First-principles data

Q: What does SevenNet-l3i5 (machine-learned potential) give for rhombohedral GaIr3Mg2 [R-3m, rhombohedral] (fixed Mg2Co3Ga cell)?
A: The bulk modulus B is 298 GPa.

Q: What does r2SCAN give for orthorhombic PdSiTe [Pca21, orthorhombic]?
A: The bulk modulus B is 102 GPa.

Task: estimate the MACE-MPA-0 (machine-learned potential) result for BaNb2O6 [Pbcn].
Answer: bulk modulus B 71 GPa

Q: What does PBEsol give for tetragonal Sc4Zn5Zr [P4/mmm, tetragonal]?
A: The bulk modulus B is 89 GPa.